First-principles data

hydroxylated α-Al2O3(0001) (15.3 bridging OH/nm²), surface O atom (bonded to H and 2 Al, and to Al of the adsorbate; donating an H bond to O; 0.2 Å above the adsorbate-free surface's top heavy atom) beside the adsorbed product of the step O-SiMe3* + Al2Me6 → O-Al2Me5* + SiMe4 (earlier: SiMe3(NMe2) binds at O-H and loses NMe2 as HNMe2), 0.73 nm⁻² coverage
functional: HSE06 ΔSCF on r2SCAN+rVV10 geometries
remark: its lab check passed, but had no case like this; the product may have lower forms
core-level O 1s binding energy (from the vacuum level of the adsorbate-free surface, calibrated to one measured line): 536.11 eV
core-level O 1s binding-energy shift (relative to the substrate's own line): 1.96 eV

aminated monoclinic HfO2(001), with 3.8 bridging NH2 and 3.8 bridging OH per nm², surface O atom (bonded to H and 2 Hf; donating an H bond to Br; 0.4 Å below the adsorbate-free surface's top heavy atom) beside reacted HBr (split into Br (on Hf) and H (on O)), coverage 0.95 per nm²
functional: r2SCAN ΔSCF on r2SCAN+rVV10 geometries
remark: its lab check passed, but had no case like this; the surface is metastable, as it has a lower form; other products may be lower
core-level O 1s binding energy (from the vacuum level of the adsorbate-free surface, calibrated to one measured line): 536.11 eV
core-level O 1s binding-energy shift (relative to the substrate's own line): 1.40 eV
initial-state part of the O 1s shift (relative to the substrate's own line): 0.59 eV
final-state (screening) part of the O 1s shift (relative to the substrate's own line): 0.81 eV